Compound; Symmetry; Theory; Mean Bader charge on calcium atoms [e]; Mean Bader charge on manganese atoms [e]; Mean Bader charge on rhodium atoms [e]
Ca-Mn-Rh compound Ca2MnRh2; C2/c, No. 15; DFT (r2SCAN); 1.32; 0.27; -1.46